DFT results

DFT (r2SCAN) run on HfMoN (P4/nmm) finished: ε2 at 0.5 eV excluding the intraband (Drude) term = 22, ε2 at 0.75 eV excluding the intraband (Drude) term = 15, ε2 at 1 eV excluding the intraband (Drude) term = 9.2, ε2 at 1.25 eV excluding the intraband (Drude) term = 15, ε2 at 1.5 eV excluding the intraband (Drude) term = 17, ε2 at 2 eV excluding the intraband (Drude) term = 13
DFT (r2SCAN) run on Cu4Zn4Al (I4/mmm) finished: bare plasma frequency ωpl = 8.64 eV, Fermi-surface rms average of vF = 12.6 ×10⁵ m/s, ρ0 × λ = 8.53 ×10⁻¹⁶ Ω m², smallest principal plasma frequency = 8.30 eV, largest principal plasma frequency = 8.80 eV, ρ0λ along the best axis = 8.31 ×10⁻¹⁶ Ω m²
DFT (r2SCAN) run on YScMg (I4mm) finished: on-site magnetic moment m_Y = 0.26 μB, on-site magnetic moment m_Sc = 0.39 μB
r²SCAN+U run on CuFe5(PO4)6 (R3) finished: electron band mass = 13.00 m₀
DFT (r2SCAN) run on MnNiGa2 (P4/mmm) finished: V/N = 12.9 A^3/atom
r²SCAN+rVV10 run on LaSnBi (Cmcm) finished: main component Vzz of the EFG tensor at Bi = -82.5 ×10²¹ V/m², bismuth electric field gradient (EFG) asymmetry parameter = 0.11, magnitude of the Bi quadrupole coupling constant = 842 MHz, max. NQR freq. (Bi) = 140 MHz
r²SCAN+rVV10 run on C8H16N2O12Se2V2 (P-1) finished: elastic stiffness constant C45 = -1.5 GPa, elastic stiffness constant C46 = 1.6 GPa, elastic stiffness constant C56 = 5.3 GPa
r²SCAN+U run on MnSO4 (Pmn21) finished: 3d orbital population per Mn atom (occupied states) = 5.1, barycentre of the filled part of the Mn 3d band referenced to the valence band edge Ev = -1.93 eV, 3p orbital population per S atom (occupied states) = 1.2, barycentre of the filled part of the S 3p band referenced to the valence band edge Ev = -7.03 eV, 2p orbital population per O atom (occupied states) = 4.9, barycentre of the filled part of the O 2p band referenced to the valence band edge Ev = -3.81 eV
DFT (r2SCAN) run on CeFeSi2 (P-1) finished: V/N = 17.1 A^3/atom
r²SCAN+rVV10 run on Ni2FeSe3 (P21/m) finished: total magnetic moment per atom = 0.41 μB/atom
DFT (r2SCAN) run on Hf6N (P-31m) finished: calculated E_gap with SO coupling = 0.00 eV
DFT (r2SCAN) run on Mg3Ag4Ga2 (C2/m) finished: incompressibility = 72 GPa